DFT results

1. cubic Cu in Fm-3m, gold impurity atom on the (111) facet, (557) vicinal, no reconstruction, ⟨110⟩/{100} steps, terrace width 12.4 Å, Au terrace adatom (hcp hollow), Au–Au separation 7.6 Å along the step direction: DFT-PBEsol (remark: not checked against measurements; on a coarse k-mesh) energy above its best site as an adatom on the terrace 0.05 eV